Simulation summary

W at an interstitial site in 3C-SiC was studied in DD-RSH-CAM, where its nearest-neighbour W–C distance, charge state +4 equals 1.82 Å, its nearest-neighbour W–C distance, charge state +3 equals 1.91 Å, its nearest-neighbour W–C distance, charge state +2 equals 1.83 Å, its nearest-neighbour W–C distance, charge state +1 equals 1.81 Å and its nearest-neighbour W–C distance, charge state 0 equals 1.81 Å.